First-principles data

Cu3InAlO6 (R3m) by DFT (PBEsol) => DOS within ~0.4 eV of EF 0.628 states/eV per atom, spin polarisation of the electronic states near the Fermi level -39.84 %, highest spin moment of any atom 0.553 μB
L12 PdFe3, spin-unpolarized by DFT-LDA => DOS within ~0.4 eV of EF 1.972 states/eV per atom
ScFe3Pt3P4 (Amm2), ferromagnetic by DFT (r2SCAN) => DOS within ~0.4 eV of EF 0.399 states/eV per atom, spin polarisation of the electronic states near the Fermi level 7.30 %, highest spin moment of any atom 1.351 μB
Ta3Nb4VN8 (Cm), +2.4% equibiaxial strain in (001) by DFT (r2SCAN) => DOS within ~0.4 eV of EF 0.110 states/eV per atom, ΔE vs. the undeformed cell 27.73 meV per atom, average of the two in-plane principal stresses (tension taken as positive) 16.50 GPa
ordered PdSe1.5S0.5 (P21) by DFT (PBEsol) (remark: doubtful) => DOS within ~0.4 eV of EF 0.229 states/eV per atom
CoAg4 (P-1) by DFT-LDA => DOS within ~0.4 eV of EF 0.874 states/eV per atom, highest spin moment of any atom 1.648 μB
Ti3MoSi8 (C222), +1% equibiaxial strain in (001) by DFT (PBEsol) => DOS within ~0.4 eV of EF 0.320 states/eV per atom, ΔE vs. the undeformed cell 2.765 meV per atom, average of the two in-plane principal stresses (tension taken as positive) 3.511 GPa
HfMn6Sn6 (P6/mmm), spin-unpolarized by DFT (PBEsol) (remark: doubtful) => DOS within ~0.4 eV of EF 1.681 states/eV per atom
Fe3CoPdNi7 (Pmm2), +0.75% equibiaxial strain in (001) by DFT (PBEsol) => DOS within ~0.4 eV of EF 0.836 states/eV per atom, spin polarisation of the electronic states near the Fermi level -56.52 %, highest spin moment of any atom 2.930 μB, ΔE vs. the undeformed cell 0.967 meV per atom, average of the two in-plane principal stresses (tension taken as positive) 1.978 GPa
ordered W0.5Mo1.5N (C2/m) by r2SCAN+rVV10 => DOS within ~0.4 eV of EF 0.544 states/eV per atom
IrRu7Ge2Si6 (Pm) by DFT (PBE) => DOS within ~0.4 eV of EF 0.586 states/eV per atom
hexagonal Mg2Ni (P6222), +1% equibiaxial strain in (11-20) by DFT (r2SCAN) => DOS within ~0.4 eV of EF 0.483 states/eV per atom
HfPt6Si6 (P6/mmm), at 5 GPa by DFT (PBEsol) (remark: doubtful) => DOS within ~0.4 eV of EF 0.446 states/eV per atom
Ta2MoCo9 (R3m), +0.8% equibiaxial strain in (0001) by DFT-LDA => DOS within ~0.4 eV of EF 0.982 states/eV per atom, ΔE vs. the undeformed cell 2.726 meV per atom, average of the two in-plane principal stresses (tension taken as positive) 4.642 GPa
NbSi6C7 (R3m) by DFT (r2SCAN) => DOS within ~0.4 eV of EF 0.135 states/eV per atom
Ta4Nb3C7 (R-3m), -1% biaxial strain in the (0001) plane by DFT (PBE) => DOS within ~0.4 eV of EF 0.334 states/eV per atom, ΔE vs. the undeformed cell 4.374 meV per atom, average of the two in-plane principal stresses (tension taken as positive) -6.345 GPa
Ga3Al3N5As (Cm), -1% equibiaxial strain in (010) by LAK => DOS within ~0.4 eV of EF 0.021 states/eV per atom
TiTaNbN3 (C2/m) by DFT (r2SCAN) => DOS within ~0.4 eV of EF 0.422 states/eV per atom, relative energy vs. Imm2 ordering 2.975 meV per atom
KBa2Ta3O9 (P-3m1) by RPBE => DOS within ~0.4 eV of EF 0.193 states/eV per atom
Ta8C5 (R-3m), -1.5% uniaxial strain along [0001] by DFT (PBE) => DOS within ~0.4 eV of EF 0.427 states/eV per atom, ΔE vs. the undeformed cell 3.146 meV per atom, applied uniaxial stress (σ > 0 for tension) -4.624 GPa
LaIr3GeSi (P-6m2) by DFT (r2SCAN) => DOS within ~0.4 eV of EF 0.273 states/eV per atom
pyrite-type PdAs2 by DFT (PBE) => DOS within ~0.4 eV of EF 0.287 states/eV per atom, isotropic shear modulus μ (Hill approximation) 46.84 GPa, aggregate Young's modulus Y (VRH) 123.1 GPa, elastic constant C11 211.8 GPa, elastic constant C12 59.32 GPa, elastic constant C44 33.42 GPa
Mn2CoNi (Pmmm), P = 4 GPa by DFT (PBEsol) => DOS within ~0.4 eV of EF 1.246 states/eV per atom, highest spin moment of any atom 2.106 μB
LuFe6Ge3Si3 (P-6m2), +0.8% uniaxial strain along [0001] by DFT (PBEsol) => DOS within ~0.4 eV of EF 0.806 states/eV per atom, spin polarisation of the electronic states near the Fermi level -44.25 %, highest spin moment of any atom 1.235 μB, applied uniaxial stress (σ > 0 for tension) 2.331 GPa
B2NP (P3m1) by DFT (PBE) => DOS within ~0.4 eV of EF 0.233 states/eV per atom
Cu3Au-type NiPt3 by DFT (PBE) => DOS within ~0.4 eV of EF 1.471 states/eV per atom, highest spin moment of any atom 0.837 μB
HfZrN2 (P-6m2), -3% uniaxial strain along [0001] by DFT (PBEsol) => DOS within ~0.4 eV of EF 0.224 states/eV per atom, ΔE vs. the undeformed cell 17.50 meV per atom, applied uniaxial stress (σ > 0 for tension) -16.37 GPa
Hg5MnSe2Te4 (Cm) by DFT-LDA => DOS within ~0.4 eV of EF 0.082 states/eV per atom, spin polarisation of the electronic states near the Fermi level 15.73 %, highest spin moment of any atom 4.013 μB
TiNb5CN5 (P3m1), at 8 GPa by DFT (PBEsol) => DOS within ~0.4 eV of EF 0.414 states/eV per atom
Fe7PdB4 (Amm2), P = 2.5 GPa by DFT (PBE) => DOS within ~0.4 eV of EF 0.712 states/eV per atom, spin polarisation of the electronic states near the Fermi level -22.04 %, highest spin moment of any atom 2.157 μB
ordered WGe0.5Si1.5 (C2/m), uniaxial strain ∥ [100]: +1.5% by DFT (PBE) => DOS within ~0.4 eV of EF 0.170 states/eV per atom
HfTaTiVSi8 (Cm), +1% uniaxial strain along [010] by DFT (PBE) => DOS within ~0.4 eV of EF 0.454 states/eV per atom